Computed values

Calculations on cubic La3InO6 (Ia-3) with HSE06 yield a calculated minimum direct band gap of 3.32 eV and a bandgap calculated with spin–orbit coupling (SOC) of 3.06 eV.
With PBEsol, we obtain for monoclinic Nb2PdSn2 (C2/m) a calculated E_gap of 0.00 eV.